Calculated properties

PBEsol ΔSCF on r2SCAN+rVV10 geometries predicts that a surface Ti atom (bonded to 8 Si, and to N of the adsorbate; 0.1 Å above the adsorbate-free surface's top heavy atom) beside intact adsorbed HNMe2 on clean (001)-oriented C54 TiSi2 surface (coverage 0.64 per nm²) (remark: its lab check passed, but had no case like this; the thin slab distorts; the surface is metastable, as it has a lower form; its calibration, in a metal, may not carry over) has a core-level Ti 2p3/2 binding energy (from the Fermi level, calibrated to one measured line) of 454.00 eV.
RPBE ΔSCF on r2SCAN+rVV10 geometries gives a surface Ti atom (bonded to 3 O, and to 2 F of the adsorbate; 1.0 Å above the adsorbate-free surface's top heavy atom) beside reacted F2 (split into 2 × F (on Ti)) on TiN(111), with a full layer of O in the places of the next N, and H on one O in three (coverage 1.08 per nm²) (remark: its lab check passed, but had no case like this; an idealized termination; its calibration, in a metal, may not carry over; other products may be lower) a core-level Ti 2p3/2 binding energy (from the Fermi level, calibrated to one measured line) of 456.36 eV.